Calculated properties

Crystal; System; Functional; Electron affinity [eV]
SiP; sheet, -1% biaxial strain in its plane; LAK; 3.7
CdCl2; 2D sheet, biaxial in-plane strain ε = -0.8%; PBEsol; 3.9